Task: estimate the DFT-r2SCAN result for the 119Sn Mössbauer spectrum of La4Ru2Sn (space group Cc).
Answer: Sn isomer shift δ (vs. CaSnO₃ or SnO₂) 1.88 mm/s, electric quadrupole splitting at the tin nucleus 1.15 mm/s, electric field gradient V_zz at Sn -12.3 ×10²¹ V/m² and EFG asymmetry parameter η at the Sn site 0.90

Q: What does r²SCAN+rVV10 shifted to the HSE06 gap give for TeSe₂ (space group #4)?
A: The principal refractive index at 589 nm (axis inclined 3° to c) is 3.70, the index of refraction for b-polarized light (589 nm) is 4.05 and the principal refractive index at 589 nm (axis close to the bc-plane normal) is 4.73.

Task: estimate the r²SCAN+rVV10 result for C₄H₈N₁₀O₆ (space group #2).
Answer: CBM effective mass 15.00 m_0

Task: estimate the DFT-r2SCAN result for Nb₂WMo₂ (space group #63).
Answer: reflectivity (450 nm) 58 %, reflectivity (550 nm) 57 %, reflectivity (633 nm) 61 % and reflectivity (650 nm) 62 %